Computed values

GaN (wurtzite), Lu content 8.33% of cation sites, (0001) film at -2% biaxial strain, one quasi-random Ga44Lu4N48 cell, lowest unconstrained path found for polarization reversal in 48 formula units by HSE06 on r²SCAN+rVV10 geometries (remark: not checked against measurements) → ΔEsw (switching barrier) 105.2 meV per formula unit
amorphous InGaZnO4 with a low mass density of 5.24 g cm⁻³, O atom (bonded to 2 In, 1 Ga and 1 Zn at 1.82 to 2.27 Å), defect-free, quenched sample 7 by HSE06 on r²SCAN geometries (remark: such values missed their lab check; a learned potential made the glass) → ¹⁷O quadrupole coupling constant (C_Q) -4.20 MHz
C-type dysprosia, As on the Dy site, on the 8a site with 6 O neighbours at a mean 2.28 Å, with the pure elements as reservoirs by r²SCAN with HSE06 band edges (remark: the guest's 4f shell is frozen; not checked against measurements) → formation energy with the Fermi level at midgap 7.48 eV, thermodynamically stable charge state at EF = E_VBM + Eg/2 0.00 e
β-Si3N4(0001) with 6.0 NH2 and 6.0 NH per nm², etch step (*N)2SiF2 + Cl2(g) → (*N)SiClF2 + *NCl (Cl2 breaking the Si-N back bond; once the site has reacted with 1 HF; the site also has a dative bond to *NH2), 1.50 nm² cell by transition-state theory on RPBE//r²SCAN+rVV10 (remark: r2SCAN+rVV10 missed its lab check on barriers; a higher saddle may lie on the way; a lower path may exist) → lg(r/s⁻¹) per free surface site at 25 °C, starting from the gas at a pressure of 1 Torr -27.8, lg(r/s⁻¹) per free surface site at 250 °C, starting from the gas at a pressure of 1 Torr -14.9, lg(r/s⁻¹) per free surface site at 600 °C, starting from the gas at a pressure of 1 Torr -7.9
interstitial Co impurity in hydrogenated silicon nitride dielectric (amorphous SiN:H, [H] = 20 at.%), mean over cells' lowest sites by DD-PBE0 on r²SCAN geometries (remark: not checked against measurements; the glass is a bond-switching model; the guest binds to a flaw of the glass in some cells; this method may prefer other sites) → (+/2+) defect level above the top of the valence band 2.26 eV
Ir(111), with a quarter layer of O in fcc hollows (2×2), S atom (bonded to 3 Ir of the surface) of reacted COS (split into CO (on Ir) and S (on Ir)), coverage 0.98 per nm² by PBEsol ΔSCF on r²SCAN+rVV10 geometries (remark: not checked against measurements; other products may be lower) → S 2p3/2 CLS vs. C-bonded S in gas-phase COS (WF of the adsorbate-free surface added) -2.74 eV
clean NiAl(110), C atom (bonded to H and 2 C, and to Ni of the surface; one of 4 alike) of intact adsorbed CpH, coverage 1.08 per nm² by r²SCAN ΔSCF on r²SCAN+rVV10 geometries (remark: its lab check passed, but had no case like this) → BE(C 1s) relative to the Fermi edge with single-line experimental calibration 284.20 eV
amorphous HfO2 with 6.7 OH per nm², reaction [C6H6N]* + HfI4 → I* + [C6H6N]HfI3 at a full inhibitor layer of aniline (bound by aniline + OH* → C6H6N* + H2O; 4.2 per nm²), 1.19 nm² cell by ωB97M-V//r²SCAN+rVV10 (remark: not checked against measurements; from a constrained structure, not a true saddle; one patch of a glass that a learned potential made) → apparent activation energy relative to the separated reactants 0.31 eV, activation barrier from the adsorbed state 1.02 eV
vapor-phase conversion of SiHCl3 and Al(CH3)3 into SiCl3CH3 and AlH(CH3)2 by exchange of ligands by transition-state theory with Eckart tunneling on PBE0-D3(BJ)//ωB97X-D3(BJ) (remark: not checked against measurements) → base-10 logarithm of the limiting high-pressure rate constant k∞ in cm³ molecule⁻¹ s⁻¹ at 100 °C -25.1, base-10 logarithm of the limiting high-pressure rate constant k∞ in cm³ molecule⁻¹ s⁻¹ at 200 °C -23.0, base-10 logarithm of the limiting high-pressure rate constant k∞ in cm³ molecule⁻¹ s⁻¹ at 300 °C -21.6, base-10 logarithm of the limiting high-pressure rate constant k∞ in cm³ molecule⁻¹ s⁻¹ at 400 °C -20.6
monoclinic PdBi2, r2SCAN structure, axes b < c < a by LAK + Boltzmann transport with a constant mean free path (remark: not checked against measurements) → transverse orbital magnetoresistance ratio averaged over three axes for field times mean free path of 100 T nm 3.3 %, transverse orbital magnetoresistance ratio averaged over three axes for field times mean free path of 1000 T nm 67 %, orbital LMR at B × MFP = 100 T nm (mean of three axes) 1.8 %, orbital LMR at B × MFP = 1000 T nm (mean of three axes) 33 %
substitutional hydrogen on an oxygen site, H_O, in amorphous indium gallium zinc oxide (In:Ga:Zn = 1:4:1), mean over sites by HSE06 + transition-state theory with r²SCAN prefactors (remark: a learned potential made the glass; not checked against measurements) → log10 rate constant (s⁻¹) at 100 °C for transfer of H from metal to oxygen forming OH, lowest-barrier path, charge state +1 -3.6, log10 rate constant (s⁻¹) at 250 °C for transfer of H from metal to oxygen forming OH, lowest-barrier path, charge state +1 1.1, log10 rate constant (s⁻¹) at 400 °C for transfer of H from metal to oxygen forming OH, lowest-barrier path, charge state +1 3.8
a-In–Ga–Zn–O with cation ratio In:Ga:Zn = 1:1:4, O atom (of a hydroxyl; neighbours Zn at 2.02 Å (which has 4 O), Zn at 2.27 Å (5 O), In at 2.30 Å (6 O); H at 0.972 Å; 0.97 Å from the defect) at interstitial H (charge -1; as a hydroxyl; nearest metals Zn at 2.5 Å, In at 2.5 Å, Zn at 2.6 Å, Zn at 2.6 Å and In at 2.7 Å) by HSE06 ΔSCF on r²SCAN geometries (remark: a learned potential made the glass; it may ionize in a larger cell; metals trap two of the electrons, and in HSE06 such forms are almost never as stable as charge +1; includes a lasting rearrangement of the glass; without the cell's charged background, about 0.2 eV higher per unit of positive charge) → O 1s core-level binding energy shift relative to the O average in the defect-free film 0.92 eV
Ru at the Σ3 symmetric tilt boundary with (112) boundary plane and [1-10] tilt axis in fcc Rh, one solute atom per 0.71 nm² by r²SCAN (remark: not checked against measurements) → solute segregation energy at the fracture surface, lowest-energy site of both surfaces, relative to a substitutional site in bulk Rh (negative means attraction to the surface) -0.05 eV
gas-phase dissociative electron attachment e⁻ + GaMe2(vinyl) → GaMe2 + C2H3⁻ by CCSD(T)//ωB97X-D3(BJ) (remark: not checked against measurements) → 0 K thermochemical threshold energy 3.01 eV
the 180° domain wall on (10-10) in wurtzite ZnO, the zigzag inversion boundary IDB*, at +3% biaxial strain across the polar axis by LDA on r²SCAN+rVV10 geometries (remark: not checked against measurements) → areal energy density of the domain wall 150.3 mJ/m², domain-wall motion barrier per unit wall area 159.0 mJ/m²
one Ag atom on free-standing monolayer 1H-MoS2 with one Mo vacancy, where it lands by r²SCAN+rVV10 → QTAIM charge of Ag 0.44 e, atomic moment of silver by Hirshfeld analysis 0.07 Bohr magnetons, total magnetization 1 Bohr magnetons, minimum Ag–S distance 2.46 angstrom, minimum Ag–Mo distance 3.08 angstrom
SiCl3F on the Si-terminated (111) surface of C54-phase TiSi2 by rev-vdW-DF2 → ΔE_ZPE,ads 0.02 eV, Bader net charge Q_ads -0.05 e, work function shift on adsorption at 1 adsorbate per 1.36 nm² 0.09 eV, highest unscaled harmonic adsorbate frequency ω_max 898 1/cm
dissociative electron attachment to gas-phase ScCl3(AsH3) producing ScCl3⁻ and AsH3 by r²SCAN-D4//ωB97X-D3(BJ) (remark: not checked against measurements) → 0 K thermochemical threshold energy -1.06 eV
product complex for the gas-phase ligand-exchange reaction InF3 + BH3 → InHF2 + BH2F, singlet by PBE0-D3(BJ)//ωB97X-D3(BJ) (remark: not checked against measurements) → enthalpy change from the free reactants at 298 K -237.2 kJ/mol
bare W(110) surface, (diisopropylamino)silane adsorbed on a full inhibitor layer of butanethiol (bound by BuSH → C4H9* + S* + ½ H2; 2.7 per nm²), less one molecule per cell,, 1.48 nm² cell by transition-state theory on rev-vdW-DF2//r²SCAN+rVV10 (remark: not checked against measurements; with estimated vibrations) → Arrhenius E_des for intact molecular desorption at 250 °C 2.78 eV, log10 k_des (k_des in s⁻¹) for desorption of the intact molecule at 150 °C -14.3, log10 k_des (k_des in s⁻¹) for desorption of the intact molecule at 250 °C -8.0, log10 k_des (k_des in s⁻¹) for desorption of the intact molecule at 350 °C -3.7
the gas-phase dissociative electron attachment e⁻ + InH(OMe)2 → In(OMe)2⁻ + H by CCSD(T)//ωB97X-D3(BJ) (remark: not checked against measurements) → 0 K thermochemical threshold energy 0.29 eV
gaseous Cu(OMe), name: methoxocopper by binary-encounter-Bethe (BEB) theory on Hartree-Fock orbitals with an ωB97M-V threshold (remark: not checked against measurements; Hartree-Fock's electronic state may differ from DFT's) → total ionisation cross section σ_ion for 70 eV electrons 8.00 Å², total ionisation cross section σ_ion for 100 eV electrons 8.23 Å², total ionisation cross section σ_ion for 200 eV electrons 7.36 Å², total ionisation cross section σ_ion for 500 eV electrons 4.92 Å², total ionisation cross section σ_ion for 1000 eV electrons 3.18 Å²
a C dangling bond (backed by three Si) with added SH near the interface of SiO2 on the polar faces of 4H-SiC, 0.9 Å into the 4H-SiC from interface 2, the C face, (000-1), of 4H-SiC against SiO2 by HISS (remark: one site in one model; the site was built around H, so may be tight; a lower structure may be missing; not checked against measurements) → passivation reaction energy (negative if exothermic) exchanging atoms with orthorhombic S8 and H2 molecules (Fermi level at mid-gap of 4H-SiC) -0.45 eV, passivation reaction energy (negative if exothermic) from H2S, releasing 1/2 H2 (Fermi level at mid-gap of 4H-SiC) 0.05 eV
dissociation of SiCl2F* into SiClF* and Cl* on Si-terminated hexagonal MoSi2(10-11) by r²SCAN+rVV10//rev-vdW-DF2 (remark: not checked against measurements) → reaction energy with each species adsorbed separately -0.78 eV